First-principles data

[PBEsol on rescaled r²SCAN geometries (VASP)] Al3 Sc1 in Pm-3m, W solute atom at an Al lattice site, coherent TB on (111),, a mirror twin, relative to its site in the bulk (remark: not checked against measurements): E_site at d = 0.0 Å from the fault center (neighbors: 8 Al, 4 Sc) = -0.092 eV, E_site at d = 2.3 Å from the fault center (neighbors: 8 Al, 4 Sc) = -0.046 eV